Calculated properties

BaSrPdO₃ (C2/m, #12)
functional: r2SCAN
constant-volume specific heat capacity at 298 K: 0.344 J/g·K